DFT results

Sn$_{2}$TaSSe$_{5}$ (No. 156), neutral S antisite on the Se site (SSe) (site 5 of 5), 36-atom supercell, referenced to the pure elements | rVV10 | defect formation energy -0.5 eV
Y$_{2}$Ge$_{3}$N$_{4}$O$_{3}$, (100) surface slab, ≈8-Å-thick layer with the outermost N substituted by As, indices in the ordered crystal's lattice basis | r2SCAN | electron affinity (EA) 5.1 eV
Mg2PbSe2Te (Cmc21) | r2SCAN | directional harmonic mean hole mass ⟨1/m$_{h}$*⟩⁻¹ 1.314 m_e | Voigt–Reuss–Hill shear modulus 9.36 GPa | modulus of elasticity (Hill average) 25.97 GPa | ν$_{H}$ 0.387 | polycrystalline longitudinal sound velocity 3.283 km/s | polycrystalline shear wave velocity 1.408 km/s
GaMg$_{2}$(10-10) surface (No. 189), 20.1 Å slab | HSE06 | WF 3.9 eV
BiRhBaO$_{6}$ (No. 149), neutral native Bi interstitial (Bi$_{\mathrm{i}}$), 27-atom supercell, referenced to the pure elements | LDA (remark: doubtful: it includes the strain energy of another functional's geometry) | defect formation energy -2.9 eV
Mg$_{2}$GeSiN$_{4}$ (No. 31), Fe substituting for Si (FeSi), 1 of 4 replaced | PBEsol | substitutional energy 4.7 eV
Ir (iridium) (No. 139) | LDA (VWN) | D(E) averaged from about 0.4 eV below to about 0.4 eV above E$_{F}$ 0.970 states/eV per atom
BaNiO3 (P63mc), Ta dopant on a Ni site, 1 of 6 replaced | PBE0 (remark: doubtful) | calculated maximum bandgap in the neighbourhood of the Fermi energy 2.306 eV
N$_{2}$S$_{3}$Cl$_{2}$ (chlorothiodithiazyl chloride) (No. 4), atomically thin sheet, 1 layer thick | HSE03 (remark: doubtful) | IP 6.6 eV
ZnCu$_{2}$SiS$_{2}$Te$_{2}$ (No. 42), I substituting for Te (ITe), 1 of 8 replaced | SevenNet-0 (machine-learned potential) | substitutional energy 0.0 eV
delta-Sb$_{2}$Te, As substituting for Sb (AsSb) (site 1 of 3), 1 of 24 replaced | rVV10 | substitutional energy 0.1 eV
FeSO4 (Pmn21), neutral O vacancy (site 1 of 3), 24-atom cell | r²SCANh (remark: not the ground state) | calculated maximum bandgap in the neighbourhood of the Fermi energy 2.736 eV | calculated energy gap between occupied and unoccupied states 2.736 eV | net magnetic moment of the simulation cell (spin only) 16 Bohr magnetons | largest atomic spin magnetic moment 3.631 Bohr magnetons
Fe$_{3}$MnTe$_{4}$ (No. 215) | r2SCAN (remark: not the ground state) | D(E) averaged from about 0.4 eV below to about 0.4 eV above E$_{F}$ 1.002 states/eV per atom | electron spin polarization in an energy window around E$_{F}$ -35.84 % | largest atomic spin magnetic moment 3.917 Bohr magnetons
Ru2PtNiAl4 (P4/mmm), (110) surface, 10.6 Å film | HSE06 | WF 4.9 eV
ZnBeS$_{2}$ (No. 122), neutral Be-site vacancy (VBe), 32-atom supercell, referenced to the pure elements | PBEsol (remark: doubtful) | defect formation energy 4.6 eV
GaIn$_{5}$P$_{2}$Sb$_{4}$ (No. 8), neutral Cu at an interstitial site (Cu$_{\mathrm{i}}$), 24-atom supercell, referenced to the pure elements | PBEsol (remark: doubtful: it relaxed to a cell whose proportions differ from the given one's by over 8%) | defect formation energy 1.3 eV
La3Pt2NiIn3 (P31m), neutral Pt vacancy, 27-atom cell | r2SCAN | D(E) averaged from about 0.4 eV below to about 0.4 eV above E$_{F}$ 0.681 states/eV per atom
KScO2 (P63/mmc), (11-20) surface, 4.8 Å film | HSE06 | average distance from each atom to its closest neighbor 2.144 angstrom | extent of the slab's atomic coordinates along the surface normal 4.400 angstrom | smallest interatomic separation 1.970 angstrom
SrHgAs2O7 (P-1), Ag substituting for Hg, 1 in 4 | r²SCAN+D3(BJ)-ATM | calculated maximum bandgap in the neighbourhood of the Fermi energy 1.211 eV | calculated energy gap between occupied and unoccupied states 0.877 eV
Ga$_{2}$AuRhSr (No. 129), neutral Ga antisite on the Sr site (GaSr), 30-atom supercell, referenced to the pure elements | PBEsol | defect formation energy 2.6 eV
Al$_{2}$NiPd$_{3}$Zr$_{2}$(11-20) surface (No. 156), 4.2 Å slab | MACE-MPA-0 (machine-learned potential) | surface energy 1.7 J/m²
Li3MoO3F3 (R3), neutral Mo vacancy, 40-atom cell | HSE06 | calculated maximum bandgap in the neighbourhood of the Fermi energy 5.263 eV | calculated energy gap between occupied and unoccupied states 5.263 eV
AlGa$_{3}$InSb$_{5}$ (No. 8), neutral Ga-site vacancy (VGa) (site 2 of 3), 30-atom supercell | PBE0 (remark: doubtful) | net magnetic moment of the simulation cell (spin only) 0.012 Bohr magnetons | largest atomic spin magnetic moment 0.003 Bohr magnetons
AlAg(100) surface (No. 12), 12.2 Å slab | HSE06 | D(E) averaged from about 0.2 eV below to about 0.2 eV above E$_{F}$ 0.312 states/eV per atom